Calculated properties

r2SCAN run on FeCo4Ir [P4/mmm] finished: plasma frequency = 6.23 eV, rms band velocity at the Fermi level = 5.15 ×10⁵ m/s, resistivity–mean free path product (ρλ) = 8.09 ×10⁻¹⁶ Ω m², minimum plasma energy ħω_p = 5.93 eV, maximum plasma frequency = 6.38 eV, product of bulk resistivity and mean free path (ρ_0λ) along the optimal axis = 6.86 ×10⁻¹⁶ Ω m²
r2SCAN run on orthorhombic Er-Ni-Ga compound ErNiGa4 [No. 63] finished: plasma frequency = 4.85 eV, rms band velocity at the Fermi level = 7.12 ×10⁵ m/s, resistivity–mean free path product (ρλ) = 16.1 ×10⁻¹⁶ Ω m², minimum plasma energy ħω_p = 3.63 eV, maximum plasma frequency = 5.64 eV, product of bulk resistivity and mean free path (ρ_0λ) along the optimal axis = 12.6 ×10⁻¹⁶ Ω m²
r2SCAN run on orthorhombic La-Zn compound La6Zn5 [No. 71] finished: plasma frequency = 2.90 eV, rms band velocity at the Fermi level = 2.96 ×10⁵ m/s, resistivity–mean free path product (ρλ) = 18.8 ×10⁻¹⁶ Ω m², minimum plasma energy ħω_p = 2.72 eV, maximum plasma frequency = 3.00 eV, product of bulk resistivity and mean free path (ρ_0λ) along the optimal axis = 17.8 ×10⁻¹⁶ Ω m²
r2SCAN run on tetragonal Y-Ni-Pt-Zn compound Y2Ni2Pt5Zn [No. 127] finished: plasma frequency = 2.92 eV, rms band velocity at the Fermi level = 3.10 ×10⁵ m/s, resistivity–mean free path product (ρλ) = 20.1 ×10⁻¹⁶ Ω m², minimum plasma energy ħω_p = 2.87 eV, maximum plasma frequency = 3.03 eV, product of bulk resistivity and mean free path (ρ_0λ) along the optimal axis = 18.6 ×10⁻¹⁶ Ω m²
r²SCAN+U run on MnRhAsO6 [P-31c] finished: plasma frequency = 1.31 eV, rms band velocity at the Fermi level = 1.29 ×10⁵ m/s, resistivity–mean free path product (ρλ) = 40.7 ×10⁻¹⁶ Ω m², minimum plasma energy ħω_p = 1.30 eV, maximum plasma frequency = 1.31 eV, product of bulk resistivity and mean free path (ρ_0λ) along the optimal axis = 40.1 ×10⁻¹⁶ Ω m²
r2SCAN run on orthorhombic Sr-Mg-Zn compound Sr5Mg2Zn [No. 55] finished: plasma frequency = 1.38 eV, rms band velocity at the Fermi level = 2.13 ×10⁵ m/s, resistivity–mean free path product (ρλ) = 62.2 ×10⁻¹⁶ Ω m², minimum plasma energy ħω_p = 1.17 eV, maximum plasma frequency = 1.63 eV, product of bulk resistivity and mean free path (ρ_0λ) along the optimal axis = 49.9 ×10⁻¹⁶ Ω m²
r2SCAN run on hexagonal Y-V-Sn compound YV6Sn6 [No. 191] finished: plasma frequency = 1.90 eV, rms band velocity at the Fermi level = 3.00 ×10⁵ m/s, resistivity–mean free path product (ρλ) = 43.7 ×10⁻¹⁶ Ω m², minimum plasma energy ħω_p = 1.63 eV, maximum plasma frequency = 2.03 eV, product of bulk resistivity and mean free path (ρ_0λ) along the optimal axis = 39.5 ×10⁻¹⁶ Ω m²
r2SCAN run on rhombohedral Ba-Mg-Ag-Zn compound BaMg4AgZn2 [No. 166] finished: plasma frequency = 4.84 eV, rms band velocity at the Fermi level = 7.27 ×10⁵ m/s, resistivity–mean free path product (ρλ) = 17.0 ×10⁻¹⁶ Ω m², minimum plasma energy ħω_p = 2.47 eV, maximum plasma frequency = 5.66 eV, product of bulk resistivity and mean free path (ρ_0λ) along the optimal axis = 12.9 ×10⁻¹⁶ Ω m²
r2SCAN run on hexagonal Ti-Ga-Al compound Ti6GaAl [No. 187] finished: plasma frequency = 1.47 eV, rms band velocity at the Fermi level = 2.02 ×10⁵ m/s, resistivity–mean free path product (ρλ) = 51.1 ×10⁻¹⁶ Ω m², minimum plasma energy ħω_p = 1.29 eV, maximum plasma frequency = 1.77 eV, product of bulk resistivity and mean free path (ρ_0λ) along the optimal axis = 36.0 ×10⁻¹⁶ Ω m²
r2SCAN run on monoclinic Pd-Cu-Zn compound Pd2Cu2Zn3 [No. 12] finished: plasma frequency = 7.73 eV, rms band velocity at the Fermi level = 10.8 ×10⁵ m/s, resistivity–mean free path product (ρλ) = 9.03 ×10⁻¹⁶ Ω m², minimum plasma energy ħω_p = 6.78 eV, maximum plasma frequency = 8.65 eV, product of bulk resistivity and mean free path (ρ_0λ) along the optimal axis = 7.43 ×10⁻¹⁶ Ω m²
r²SCAN+rVV10 run on tetragonal FrKPo4 [No. 123] finished: plasma frequency = 6.59 eV, rms band velocity at the Fermi level = 15.2 ×10⁵ m/s, resistivity–mean free path product (ρλ) = 18.7 ×10⁻¹⁶ Ω m², minimum plasma energy ħω_p = 0.46 eV, maximum plasma frequency = 8.06 eV, product of bulk resistivity and mean free path (ρ_0λ) along the optimal axis = 12.6 ×10⁻¹⁶ Ω m²
r2SCAN run on tetragonal Pr-Cu-Al compound PrCuAl3 [No. 107] finished: plasma frequency = 4.59 eV, rms band velocity at the Fermi level = 7.89 ×10⁵ m/s, resistivity–mean free path product (ρλ) = 19.8 ×10⁻¹⁶ Ω m², minimum plasma energy ħω_p = 4.05 eV, maximum plasma frequency = 4.83 eV, product of bulk resistivity and mean free path (ρ_0λ) along the optimal axis = 18.5 ×10⁻¹⁶ Ω m²
r2SCAN run on monoclinic sodium titanium niobium selenide (NaTiNbSe4) [No. 8] finished: plasma frequency = 0.93 eV, rms band velocity at the Fermi level = 1.89 ×10⁵ m/s, resistivity–mean free path product (ρλ) = 119 ×10⁻¹⁶ Ω m², minimum plasma energy ħω_p = 0.27 eV, maximum plasma frequency = 1.45 eV, product of bulk resistivity and mean free path (ρ_0λ) along the optimal axis = 53.1 ×10⁻¹⁶ Ω m²
r2SCAN run on tetragonal Cr-Co-Al compound CrCo4Al5 [No. 123] finished: plasma frequency = 2.92 eV, rms band velocity at the Fermi level = 4.07 ×10⁵ m/s, resistivity–mean free path product (ρλ) = 24.7 ×10⁻¹⁶ Ω m², minimum plasma energy ħω_p = 2.11 eV, maximum plasma frequency = 3.25 eV, product of bulk resistivity and mean free path (ρ_0λ) along the optimal axis = 20.0 ×10⁻¹⁶ Ω m²
r2SCAN run on hexagonal scandium copper silicide (Sc3Cu4Si2) [No. 189] finished: plasma frequency = 4.03 eV, rms band velocity at the Fermi level = 4.53 ×10⁵ m/s, resistivity–mean free path product (ρλ) = 14.2 ×10⁻¹⁶ Ω m², minimum plasma energy ħω_p = 3.42 eV, maximum plasma frequency = 5.04 eV, product of bulk resistivity and mean free path (ρ_0λ) along the optimal axis = 8.75 ×10⁻¹⁶ Ω m²
r²SCAN+U+rVV10 run on orthorhombic BCl6Cu2 [No. 72] finished: plasma frequency = 0.60 eV, rms band velocity at the Fermi level = 1.87 ×10⁵ m/s, resistivity–mean free path product (ρλ) = 271 ×10⁻¹⁶ Ω m², minimum plasma energy ħω_p = 0.21 eV, maximum plasma frequency = 0.97 eV, product of bulk resistivity and mean free path (ρ_0λ) along the optimal axis = 109 ×10⁻¹⁶ Ω m²